Calculations on nickel tellurite in R-3, rhombohedral with r2SCAN+U yield a crystal density of 5.12 g cm⁻³ and a formation energy ΔEcp relative to the most competing phases of 18 meV per atom.
Calculations on Sc2CuSi2 in C2/m, monoclinic with DFT-r2SCAN yield a crystal density of 4.21 g cm⁻³, a formation energy ΔEcp relative to the most competing phases of 21 meV per atom, a cohesive energy (E_coh) of 5.00 eV/atom and a total DOS at the Fermi energy of 0.55 per eV per atom.
With DFT-r2SCAN, we obtain for La2Zn2O5 in Pnma, orthorhombic a crystal density of 6.49 g cm⁻³, a formation energy ΔEcp relative to the most competing phases of 52 meV per atom and a cohesive energy (E_coh) of 5.50 eV/atom.
Calculations on MoCuZn2 in P4/mmm, tetragonal with DFT-r2SCAN yield a crystal density of 8.88 g cm⁻³, a formation energy ΔEcp relative to the most competing phases of 151 meV per atom, a cohesive energy (E_coh) of 3.06 eV/atom and a total DOS at the Fermi energy of 0.38 per eV per atom.
In experiments on GaSbO4 (tetragonal, P42/mnm), the density is 6.57 g/cm³ (powder, from lattice parameters, X-ray density). Calculations on gallium antimonate in P21/c, monoclinic with DFT-r2SCAN yield a crystal density of 6.54 g cm⁻³, a formation energy ΔEcp relative to the most competing phases of -100 meV per atom and a cohesive energy (E_coh) of 4.59 eV/atom.
Calculations on ZnSc2O4 in Fd-3m with DFT-r2SCAN yield a crystal density of 4.38 g cm⁻³, a formation energy ΔEcp relative to the most competing phases of 40 meV per atom and a cohesive energy (E_coh) of 6.15 eV/atom.
Calculations on La4Sn3 in I-43d, cubic with DFT-HSE06 yield a crystal density of 6.37 g cm⁻³ and a formation energy ΔEcp relative to the most competing phases of -16 meV per atom.
Calculations on Ba5Al6O14 in Cmc21, orthorhombic with DFT-r2SCAN yield a crystal density of 4.65 g cm⁻³, a formation energy ΔEcp relative to the most competing phases of 66 meV per atom and a cohesive energy (E_coh) of 6.05 eV/atom.